First-principles data

| Crystal | Symmetry | System | Theory | Result |
|---|---|---|---|---|
| diamond cubic Si | Fd-3m | interstitial O | DD-RSH-CAM | distance from the O atom to its nearest neighbour, Si (charge 0) 1.60 Å |
| α-Si3N4 | - | O on the N site, substitutional on Wyckoff letter c (multiplicity 6), silicon coordination number 3, mean neighbour distance 1.73 Å | HSE06 | distance from the O atom to its nearest neighbour, Si (charge -1) 1.64 Å; displacement of the O atom from the lattice site (charge -1) 0.20 Å |